{"compound": "detachment of acac from BH in BHOC(CH3)(CHC(CH3)(O))* on Ir(100), with both fragments remaining adsorbed", "system": "acac: acetylacetonate", "method": "RPBE//rev-vdW-DF2", "energy barrier for the surface reaction from the adsorbed initial state [eV]": 0.64}
{"compound": "+3.0% biaxially strained clean GaAs(110)", "system": "reaction PH3(g) → PH2* + H* (dissociative adsorption; PH2 goes to the Ga atom and H to the As atom) at two bonded surface atoms (bare Ga and bare As), 1.44 nm² slab cell", "method": "transition-state theory on HSE06-D3(BJ)//r2SCAN+rVV10", "remark": "r2SCAN+rVV10 missed its lab check on barriers", "log10(rate/s⁻¹) per free site from the gas at 1 Torr, 400 °C": -0.5, "log10(rate/s⁻¹) per free site from the gas at 1 Torr, 550 °C": 0.1, "log10(rate/s⁻¹) per free site from the gas at 1 Torr, 700 °C": 0.5, "common logarithm of the rate constant in s⁻¹ for the adsorbed reactant to cross the barrier at 400 °C": 3.0, "common logarithm of the rate constant in s⁻¹ for the adsorbed reactant to cross the barrier at 550 °C": 4.7, "common logarithm of the rate constant in s⁻¹ for the adsorbed reactant to cross the barrier at 700 °C": 5.9}